Computed values

Compound; System; Method; Remark; Intensity-weighted average harmonic wavenumber [cm-1]
amorphous SiO2 surface carrying 4.1 × 10¹⁴ OH/cm²; "band of the antisymmetric deformation of CH3 bonded to C (mixed with the antisymmetric deformation of CH3 bonded to N; scissor of CH2 bonded to C and N; 5 modes per cell) at the reacting site before the step (O)2Hf(NEtMe)2* + H2O → (O)2Hf(NEtMe)(OH)* + HNEtMe (earlier: Hf(NEtMe)4 binds at O-H and loses NEtMe as HNEtMe, then the grafted group loses NEtMe as HNEtMe to another O-H), lateral cell size 1.5 nm²"; PBEsol; "such values missed their lab check in r2SCAN+rVV10; one small patch, and a learned potential made the glass"; 1421